DFT results

r²SCAN+rVV10 gives the reaction Si-O + HF → Si-F + H-O of one molecule with one Si-O bond in Si36O75H6 model of amorphous SiO2 with a 1:6 OH-to-Si ratio (at one 1.61 Å bond picked as typical, with the attacked Si bonded to 4 O, and the leaving O to 2 Si at an angle of 156° to the bond, with the molecule beside it, before it reacts) (remark: the glass is a bond-switching model) a r(Si_attacked–O_leaving) of 1.64 Å, a distance of the molecule's fluorine atom from the attacked silicon atom of 3.04 Å, a separation between the incoming molecule's F and the transferred H of 0.95 Å and a d(O_leaving–H_transferred) of 1.68 Å.

r²SCAN+rVV10 predicts that the reaction Si-O + HCl → Si-Cl + H-O of one molecule with one Si-O bond in porous organosilicate glass (SiCOH) with two methyl groups to three Si (modelled as Si27C18O45H54) (at one 1.63 Å bond picked for a low product, with the attacked Si bonded to 3 O and 1 C, and the leaving O to 2 Si at an angle of 151° to the bond, at the transition state) (remark: the glass is a bond-switching model) has a r(Si_attacked–O_leaving) of 1.89 Å, a distance of the molecule's chlorine atom from the attacked silicon atom of 2.38 Å, a separation between the incoming molecule's Cl and the transferred H of 2.05 Å and a d(O_leaving–H_transferred) of 0.99 Å.

r²SCAN+rVV10 gives the reaction Si-O + HBr → Si-Br + H-O of one molecule with one Si-O bond in amorphous Si2N2O (at one 1.62 Å bond picked for a low transition state, with the attacked Si bonded to 2 O and 2 N, and the leaving O to 2 Si at an angle of 120° to the bond, with the molecule beside it, before it reacts) (remark: a learned potential made the glass) a r(Si_attacked–O_leaving) of 1.62 Å, a distance of the molecule's bromine atom from the attacked silicon atom of 3.29 Å, a separation between the incoming molecule's Br and the transferred H of 1.43 Å and a d(O_leaving–H_transferred) of 2.70 Å.